{"formula": "Os2KCsF12", "sg": "R-3m, #166", "xc": "DFT (LDA)", "remark": "doubtful: it includes the strain energy of another functional's geometry", "energy of mixing ΔE_mix (reference states: CsOsF6 and KOsF6, both in space group R-3m) [meV atom⁻¹]": 2.544}